Simulation summary

We ran r2SCAN meta-GGA on Mn7Fe3 (P21) and found that its net magnetization is 0.91 T and its DOS spin polarization at EF is -17 %. When orthorhombic Ca2MnAlSe5 (Cmc21) is calculated with r2SCAN meta-GGA, the net magnetization is 0.22 T and the DOS spin polarization at EF is 100 %. When rhombohedral Li4CeSc3S8 (R-3m) is calculated with r2SCAN meta-GGA, the net magnetization is 0.038 T and the DOS spin polarization at EF is 71 %. When cubic ScHfNiRu (F-43m) is calculated with r2SCAN meta-GGA, the net magnetization is 0.034 T and the DOS spin polarization at EF is -7 %. We ran r2SCAN+U+rVV10 on trigonal Cs2CuVCl6 (P-3m1) and found that its net magnetization is 0.090 T. We ran r2SCAN+U+rVV10 on monoclinic CuNiI4 (C2) and found that its net magnetization is 0.072 T and its DOS spin polarization at EF is 59 %. We ran r2SCAN meta-GGA on monoclinic Ni4Pd5Pt2 (C2/m) and found that its net magnetization is 0.47 T and its DOS spin polarization at EF is -69 %. When monoclinic ScCoP (P21/m) is calculated with r2SCAN meta-GGA, the net magnetization is 0.22 T and the DOS spin polarization at EF is -41 %. We ran r2SCAN meta-GGA on trigonal CaPdNpO6 (P-31c) and found that its net magnetization is 0.094 T. We ran r2SCAN meta-GGA on hexagonal CoPt3 (P63/mmc) and found that its net magnetization is 0.65 T and its DOS spin polarization at EF is -27 %. In the lab, CoPt3 (Pm-3m) shows a saturation magnetisation of 0.377 T. We ran r2SCAN+rVV10 on TaV2Se2S4 (P3m1) and found that its net magnetization is 0.050 T and its DOS spin polarization at EF is -6 %. When monoclinic Cs2CuH4F10 (P21/c) is calculated with r2SCAN meta-GGA, the net magnetization is 0.047 T. We ran r2SCAN meta-GGA on A15 Ti3Sb and found that its net magnetization is 0.42 T and its DOS spin polarization at EF is -3 %. When GdNi2O4 (Fd-3m) is calculated with r2SCAN+U, the net magnetization is 1.40 T and the DOS spin polarization at EF is 100 %. We ran r2SCAN meta-GGA on tetragonal Y8Sn5Sb (I-4) and found that its net magnetization is 0.025 T and its DOS spin polarization at EF is 65 %. We ran r2SCAN meta-GGA on triclinic Li4CrVTe2O12 (P1) and found that its net magnetization is 0.18 T. We ran r2SCAN meta-GGA on Ni7Zn3 (C2/m) and found that its net magnetization is 0.26 T and its DOS spin polarization at EF is -41 %. When monoclinic MgV8O20 (Pm) is calculated with r2SCAN+U+rVV10, the net magnetization is 0.066 T and the DOS spin polarization at EF is 100 %. We ran r2SCAN meta-GGA on tetragonal Hf2PtCu3 (P4mm) and found that its net magnetization is 0.028 T and its DOS spin polarization at EF is 9 %. When rhombohedral Li7RhO6 (R3) is calculated with r2SCAN meta-GGA, the net magnetization is 0.19 T and the DOS spin polarization at EF is -100 %. When cubic Ni6Pd2N (Fm-3m) is calculated with r2SCAN meta-GGA, the net magnetization is 0.53 T and the DOS spin polarization at EF is -53 %. When cubic Cu6CoGeS8 (F-43m) is calculated with r2SCAN meta-GGA, the net magnetization is 0.074 T and the DOS spin polarization at EF is 11 %. When tetragonal Sc2ZrCo5B2 (P4/mbm) is calculated with r2SCAN meta-GGA, the net magnetization is 0.028 T and the DOS spin polarization at EF is 14 %. When monoclinic Ac2InCrS6 (P21/c) is calculated with r2SCAN meta-GGA, the net magnetization is 0.15 T.